{"formula": "NH3* → NH2* + H* step on the (10-15) facet of Ru precovered with 2.2 TMM per nm²", "case": "1.35 nm² cell, tmm: trimethylenemethane", "xc": "harmonic transition-state theory on rev-vdW-DF2", "remark": "this method missed its lab check on clean surfaces' barriers; the layer has a lower arrangement that the search missed; counts from the reactant's rearranged layer; the top may be too high, as its layer is in a higher form than the reactant's; the search may have missed a lower arrangement of the layer; any barrier to entering the layer is left out", "log10(reaction probability per collision from the gas) at 300 °C, site blocking by the layer ignored": -1.0}
{"formula": "CH3CH2I* → CH2CH2I* + H* on Cp-precovered Mo(110) (2.3 Cp/nm²)", "case": "slab cell with a surface area of 1.75 nm²", "xc": "harmonic transition-state theory on r2SCAN+rVV10//rev-vdW-DF2", "remark": "the same calculation in rev-vdW-DF2 missed its lab check on clean surfaces' barriers; any barrier to entering the layer is left out; the saddle is mainly another motion than the bond's breaking; further bonds break past the saddle", "log10(reaction probability per collision from the gas) at 300 °C, site blocking by the layer ignored": 0.0}